When trigonal CaIr2P2(10-11) surface (P3221, #154) (outermost layer P, subsurface Ir) is calculated with r2SCAN, the WF is 4.55 eV.
We ran r2SCAN on tetragonal ErTiSi(101) surface (P4/nmm, #129) (outermost layer half a layer of Si, subsurface Ti) and found that its WF is 4.56 eV.
We ran r2SCAN on monoclinic V5Mo2(100) surface (C2/m, #12) (outermost layer V, subsurface Mo, V and V) and found that its WF is 4.08 eV.
We ran r2SCAN on Heusler ThAu2In(100) surface (outermost layer 2 Au, subsurface ThIn) and found that its WF is 4.46 eV.
When the (10-11) surface of D024 TiPd3 (P63/mmc) (ending in half a plane of Pd over TiPd) is calculated with r2SCAN, the WF is 4.61 eV.
We ran r2SCAN on rhombohedral Ni2FePdO6(0001) surface (R3, #146) (outermost layer Ni, subsurface 3 O) and found that its WF is 5.31 eV.
We ran r2SCAN on tetragonal Sr2MgZn4Sn3(112) surface (P-4m2, #115) (outermost layer ZnSn, subsurface Sr2MgZn2Sn) and found that its WF is 3.83 eV.
We ran r2SCAN on the (010) surface of Tm2Mo3Si4 (P21/c) (ending in TmMo over Si) and found that its WF is 3.42 eV.